Simulation summary

[r2SCAN+rVV10] SiO₂(101) (α-cristobalite, 4.9 single silanols/nm²), band of the Hf-O stretch of OH bonded to Hf and Ti (mixed with the Hf-O stretch of O bonded to Hf and Ti; skeletal bend at Ti bonded to three Cl and two O; one mode per cell) at the reacting site after the step Hf-O-H* + TiCl4 → Hf-O-TiCl3* + HCl (earlier: HfCl4 binds at O-H and loses Cl as HCl, then H2O replaces the grafted group's Cl with OH, releasing HCl (three times)), simulation cell of 1.6 nm² (remark: such values missed their lab check in r2SCAN+rVV10; the product may have lower forms): harmonic vibrational frequency = 553 cm-1